{"formula": "In0.5Al0.5As/In0.5Ga0.5As(001) with the In0.5Al0.5As coherently strained to the substrate", "case": "In atom (bonded to 4 As at 2.62 Å; 0.7 Å into the In0.5Al0.5As from the interface) in a stack", "xc": "PBEsol ΔSCF on HSE06 geometries", "remark": "atoms' shifts narrowly missed their lab check; one small model of the interface; the alloy is an ordered stand-in; includes this model's interface dipole", "EB − ⟨EB⟩ for In 3d (average taken inside the In0.5Ga0.5As) [eV]": 0.05, "initial-state In 3d binding-energy shift with respect to the average line position in the In0.5Ga0.5As interior [eV]": 0.03, "In 3d binding-energy shift due to final-state effects (reference: average line inside the In0.5Ga0.5As) [eV]": 0.02}